{"formula": "Ba2Pd6P3", "sg": "P-62m", "xc": "r2SCAN", "plasma energy [eV]": 2.38, "rms electron group velocity at E_F [×10⁵ m/s]": 4.18, "interconnect figure of merit ρλ [×10⁻¹⁶ Ω m²]": 38.0, "ω_p,min [eV]": 2.23, "ħω_p (max) [eV]": 2.64, "resistivity–mean free path product along the best axis [×10⁻¹⁶ Ω m²]": 27.2}
{"formula": "FeNi2Al3", "sg": "P4/mmm", "xc": "r2SCAN", "plasma energy [eV]": 4.57, "rms electron group velocity at E_F [×10⁵ m/s]": 5.07, "interconnect figure of merit ρλ [×10⁻¹⁶ Ω m²]": 12.2, "ω_p,min [eV]": 3.13, "ħω_p (max) [eV]": 5.14, "resistivity–mean free path product along the best axis [×10⁻¹⁶ Ω m²]": 9.64}
{"formula": "Ba2SrPd2", "sg": "Immm", "xc": "r2SCAN", "plasma energy [eV]": 2.54, "rms electron group velocity at E_F [×10⁵ m/s]": 4.13, "interconnect figure of merit ρλ [×10⁻¹⁶ Ω m²]": 34.1, "ω_p,min [eV]": 2.16, "ħω_p (max) [eV]": 3.04, "resistivity–mean free path product along the best axis [×10⁻¹⁶ Ω m²]": 24.3}
{"formula": "Ba3Au4Sn4", "sg": "Immm", "xc": "r2SCAN", "plasma energy [eV]": 3.28, "rms electron group velocity at E_F [×10⁵ m/s]": 4.52, "interconnect figure of merit ρλ [×10⁻¹⁶ Ω m²]": 22.9, "ω_p,min [eV]": 1.97, "ħω_p (max) [eV]": 3.95, "resistivity–mean free path product along the best axis [×10⁻¹⁶ Ω m²]": 17.1}
{"formula": "In3Ga2Sn4", "sg": "C2/c", "xc": "r2SCAN", "plasma energy [eV]": 4.01, "rms electron group velocity at E_F [×10⁵ m/s]": 6.55, "interconnect figure of merit ρλ [×10⁻¹⁶ Ω m²]": 21.7, "ω_p,min [eV]": 3.31, "ħω_p (max) [eV]": 4.48, "resistivity–mean free path product along the best axis [×10⁻¹⁶ Ω m²]": 18.3}
{"formula": "Sr2Pd4CuP3", "sg": "P-4m2", "xc": "r2SCAN", "plasma energy [eV]": 4.16, "rms electron group velocity at E_F [×10⁵ m/s]": 4.95, "interconnect figure of merit ρλ [×10⁻¹⁶ Ω m²]": 14.8, "ω_p,min [eV]": 3.38, "ħω_p (max) [eV]": 4.50, "resistivity–mean free path product along the best axis [×10⁻¹⁶ Ω m²]": 12.5}
{"formula": "Mg6GaBi", "sg": "Amm2", "xc": "r2SCAN", "plasma energy [eV]": 5.26, "rms electron group velocity at E_F [×10⁵ m/s]": 8.21, "interconnect figure of merit ρλ [×10⁻¹⁶ Ω m²]": 15.3, "ω_p,min [eV]": 4.99, "ħω_p (max) [eV]": 5.67, "resistivity–mean free path product along the best axis [×10⁻¹⁶ Ω m²]": 13.8}
{"formula": "Mg3IrCu", "sg": "Cmcm", "xc": "r2SCAN", "plasma energy [eV]": 5.30, "rms electron group velocity at E_F [×10⁵ m/s]": 7.07, "interconnect figure of merit ρλ [×10⁻¹⁶ Ω m²]": 13.4, "ω_p,min [eV]": 4.72, "ħω_p (max) [eV]": 5.60, "resistivity–mean free path product along the best axis [×10⁻¹⁶ Ω m²]": 11.7}
{"formula": "La2YNi4Ga2", "sg": "C2/m", "xc": "r2SCAN", "plasma energy [eV]": 2.86, "rms electron group velocity at E_F [×10⁵ m/s]": 3.13, "interconnect figure of merit ρλ [×10⁻¹⁶ Ω m²]": 20.4, "ω_p,min [eV]": 2.20, "ħω_p (max) [eV]": 3.59, "resistivity–mean free path product along the best axis [×10⁻¹⁶ Ω m²]": 14.1}
{"formula": "Zn13In", "sg": "Fm-3c", "xc": "r2SCAN", "plasma energy [eV]": 3.92, "rms electron group velocity at E_F [×10⁵ m/s]": 6.94, "interconnect figure of merit ρλ [×10⁻¹⁶ Ω m²]": 24.6}
{"formula": "YNb2Pd9", "sg": "I4/mmm", "xc": "r2SCAN", "plasma energy [eV]": 3.73, "rms electron group velocity at E_F [×10⁵ m/s]": 5.29, "interconnect figure of merit ρλ [×10⁻¹⁶ Ω m²]": 19.7, "ω_p,min [eV]": 2.85, "ħω_p (max) [eV]": 4.11, "resistivity–mean free path product along the best axis [×10⁻¹⁶ Ω m²]": 16.1}
{"formula": "Ca2Pt2Zn15", "sg": "R-3m", "xc": "r2SCAN", "plasma energy [eV]": 4.09, "rms electron group velocity at E_F [×10⁵ m/s]": 6.38, "interconnect figure of merit ρλ [×10⁻¹⁶ Ω m²]": 20.2, "ω_p,min [eV]": 3.73, "ħω_p (max) [eV]": 4.73, "resistivity–mean free path product along the best axis [×10⁻¹⁶ Ω m²]": 15.9}
{"formula": "TaAuZn", "sg": "P4/nmm", "xc": "r2SCAN", "plasma energy [eV]": 6.45, "rms electron group velocity at E_F [×10⁵ m/s]": 8.65, "interconnect figure of merit ρλ [×10⁻¹⁶ Ω m²]": 10.9, "ω_p,min [eV]": 4.98, "ħω_p (max) [eV]": 7.06, "resistivity–mean free path product along the best axis [×10⁻¹⁶ Ω m²]": 8.86}
{"formula": "Y2MnGe3", "sg": "Pmm2", "xc": "r2SCAN", "plasma energy [eV]": 3.33, "rms electron group velocity at E_F [×10⁵ m/s]": 4.33, "interconnect figure of merit ρλ [×10⁻¹⁶ Ω m²]": 20.9, "ω_p,min [eV]": 3.10, "ħω_p (max) [eV]": 3.66, "resistivity–mean free path product along the best axis [×10⁻¹⁶ Ω m²]": 18.0}
{"formula": "CaMgAg2Sb2", "sg": "Pm", "xc": "r2SCAN", "plasma energy [eV]": 0.75, "rms electron group velocity at E_F [×10⁵ m/s]": 3.77, "interconnect figure of merit ρλ [×10⁻¹⁶ Ω m²]": 339, "ω_p,min [eV]": 0.71, "ħω_p (max) [eV]": 0.79, "resistivity–mean free path product along the best axis [×10⁻¹⁶ Ω m²]": 314}
{"formula": "Pt6InBi", "sg": "P4/mmm", "xc": "r2SCAN", "plasma energy [eV]": 2.22, "rms electron group velocity at E_F [×10⁵ m/s]": 2.96, "interconnect figure of merit ρλ [×10⁻¹⁶ Ω m²]": 31.4, "ω_p,min [eV]": 2.14, "ħω_p (max) [eV]": 2.25, "resistivity–mean free path product along the best axis [×10⁻¹⁶ Ω m²]": 30.9}